Q: What does PBEsol give for an atomic H adsorbate on the (100)-oriented surface of Cu (Fm-3m) (unreconstructed vicinal (9 -1 1) surface, steps along [011], terrace width 11.4 Å, one H atom per 7.6 Å of step length) (remark: not checked against measurements; the binding is too near zero to tell its sign)?
A: The E_terrace − E_step (total energies at the most stable site of each kind, positive if the step is preferred) is 0.03 eV, the ΔE_step per unit step length (H, terrace → step) is -5 meV/Å, the log₁₀(θ_step/θ_terrace) for the most favorable step and terrace sites in the dilute Boltzmann limit at 25 °C is 0.6, the log₁₀(θ_step/θ_terrace) for the most favorable step and terrace sites in the dilute Boltzmann limit at 200 °C is 0.4 and the log₁₀(θ_step/θ_terrace) for the most favorable step and terrace sites in the dilute Boltzmann limit at 400 °C is 0.3.

Q: What does r2SCAN+rVV10 on rescaled PBEsol geometries give for the Al impurity on the (0001) surface of Ru (P63/mmc) (unreconstructed vicinal (01-19) surface, close-packed A-type step (square microfacet), alternating A and B steps, average terrace width 10.5 Å, one Al per 8.1 Å of step length) (remark: not checked against measurements)?
A: The E_terrace − E_step (total energies at the most stable site of each kind, positive if the step is preferred) is 0.12 eV, the ΔE_step per unit step length (Al, terrace → step) is -15 meV/Å, the log₁₀(θ_step/θ_terrace) for the most favorable step and terrace sites in the dilute Boltzmann limit at 25 °C is 2.1, the log₁₀(θ_step/θ_terrace) for the most favorable step and terrace sites in the dilute Boltzmann limit at 200 °C is 1.3 and the log₁₀(θ_step/θ_terrace) for the most favorable step and terrace sites in the dilute Boltzmann limit at 400 °C is 0.9.